First-principles data

formula, case, method, remark, result
bare amorphous HfO2, "tricarbonyl(trimethylenemethane)ruthenium adsorbed on a full inhibitor layer of aniline (bound by aniline → C6H6N* + H*; 1.7 per nm²), less one molecule per cell,, 1.19 nm² cell", ωB97M-V//r2SCAN+rVV10, not checked against measurements; one patch of a glass that a learned potential made; the reference layer relaxed to a lower form, "adsorption energy for molecular (undissociated) adsorption, negative if favourable -1.13 eV"
clean TiN (100) facet, "reaction [C2H3O2]* + RuCpEt(CO)2 → [C2H3O2]Ru(C5H5)Et(CO)* + CO (RuCpEt(CO)2 = dicarbonyl(cyclopentadienyl)(ethyl)ruthenium) at a full inhibitor layer of acetic acid (bound by AcOH → C2H3O2* + ½ H2; 5.6 per nm²), 1.78 nm² cell, gas at 10 Pa", transition-state theory on optB88-vdW//r2SCAN+rVV10, "not checked against measurements; from a constrained structure, not a true saddle; with estimated vibrations", log10(k/s⁻¹) from the adsorbed state at 250 °C -36.7
amorphous SiO2 with 4.1×10¹⁴ OH/cm², "reaction O-[C3H9Si]* + TiI4 → O-TiI3* + [C3H9Si]I at a full inhibitor layer of (dimethylamino)trimethylsilane (bound by SiMe3(NMe2) + H* → SiC3H9* + C2H7N; 2.8 per nm²), 1.45 nm² cell, gas at 10 Pa", transition-state theory on ωB97M-V//r2SCAN+rVV10, not checked against measurements; one patch of a glass that a learned potential made; the slab has a lower form; with estimated vibrations, "common logarithm of the net per-site reaction rate in s⁻¹ at 250 °C, competition from other reactions ignored -18.1; common logarithm of the net per-site reaction rate in s⁻¹ at 400 °C, competition from other reactions ignored -14.6; common logarithm of the net per-site reaction rate in s⁻¹ at 550 °C, competition from other reactions ignored -12.3"